| compound | symmetry | theory | result |
|---|---|---|---|
| tetragonal Na₂Au intermetallic | I4/mcm, #140 | r²SCAN | average Bader volume per Na atom 12.7 Å3; average Bader volume per Au atom 48.8 Å3 |
| cubic MgAg₄Bi intermetallic | F4̄3m, #216 | r²SCAN | average Bader volume per Mg atom 8.5 Å3; average Bader volume per Ag atom 20.9 Å3; average Bader volume per Bi atom 30.6 Å3 |
| BaMg5Bi4 | P-3m1 | r2SCAN+rVV10 | average Bader volume per Ba atom 29.8 Å3; average Bader volume per Mg atom 8.4 Å3; average Bader volume per Bi atom 58.7 Å3 |
| HfTi2AuN | P4/mmm | r²SCAN | average Bader volume per Hf atom 13.2 Å3; average Bader volume per Ti atom 10.7 Å3; average Bader volume per Au atom 28.9 Å3; average Bader volume per N atom 11.5 Å3 |